{"compound": "AgP₂F₁₂", "space_group": "P1̄, triclinic", "system": "nanosheet, layer count 2", "method": "r2SCAN+D3(BJ)", "cleavage energy E_cl [J/m2]": 0.18}
{"compound": "Sn₃Pd₂Y₃ (101̄0) surface", "space_group": "P6̄2m, hexagonal", "system": "film thickness 6.5 Å", "method": "r2SCAN+SOC", "work function φ [eV]": 3.76}